Calculated properties

* LaNb$_3$O$_9$ (C2/m): HSE06 formation enthalpy -2.97 eV per atom
* CuZn$_2$AlSe$_4$ (I$\bar{4}$): r2SCAN formation enthalpy -0.80 eV per atom
* ThCr2Si2-type SrPd$_2$Sb$_2$: r2SCAN formation enthalpy -0.82 eV per atom
* TlSmTe$_2$ (R$\bar{3}$m): r2SCAN+rVV10 formation enthalpy -1.25 eV per atom
* Tl2ZnSnTe4 (I-42m): HSE06 formation enthalpy -0.39 eV per atom
* HfCoAs (P4/nmm): r2SCAN formation enthalpy -0.73 eV per atom
* Sc$_2$Co$_5$B$_4$ (Fmmm): r2SCAN formation enthalpy -0.48 eV per atom
* Sc$_2$Rh$_3$Sn (P$\bar{3}$m1): r2SCAN+rVV10 formation enthalpy -0.98 eV per atom
* Mg$_3$NF$_3$ (Pm$\bar{3}$m): r2SCAN formation enthalpy -2.81 eV per atom
* Au$_2$WO$_4$ (P$\bar{1}$): r2SCAN formation enthalpy -1.21 eV per atom
* Y4Cu2AuSb8 (I-42m): r2SCAN+rVV10 formation enthalpy -0.75 eV per atom
* Th$_4$Ru$_7$Sb$_6$ (Im$\bar{3}$m): r2SCAN formation enthalpy -0.67 eV per atom
* HoIrGe (Pnma): r2SCAN formation enthalpy -1.04 eV per atom
* Sr$_2$Au$_3$Ga (Cm), spin-restricted: r2SCAN formation enthalpy -0.75 eV per atom
* monoclinic Gd$_2$W$_3$O$_{12}$: r2SCAN formation enthalpy -2.84 eV per atom; vs experimental value: formation enthalpy -4607 kJ/mol (298 K)
* SnTe$_2$ (P$\bar{3}$m1): r2SCAN+rVV10 formation enthalpy -0.14 eV per atom
* GaSiO3 (C2/c): r2SCAN+rVV10 formation enthalpy -2.37 eV per atom
* Mg$_8$PbGe$_7$As$_{12}$P$_4$ (P1): r2SCANh formation enthalpy -0.36 eV per atom
* 1T-NbTe$_2$ (P$\bar{3}$m1): r2SCAN+D4 formation enthalpy -0.52 eV per atom
* ZrTa$_2$C$_2$ (R$\bar{3}$m): r2SCAN formation enthalpy -0.82 eV per atom
* Y$_2$Zn$_{16}$In (R3m): r2SCAN formation enthalpy -0.27 eV per atom
* Zn$_2$GaO$_2$N (Cmc2$_1$): r2SCAN+rVV10 formation enthalpy -1.35 eV per atom
* Pd7Au5 (C2/m): r2SCAN formation enthalpy -0.09 eV per atom
* delafossite AgAlO$_2$ (R$\bar{3}$m): r2SCAN+rVV10 formation enthalpy -2.22 eV per atom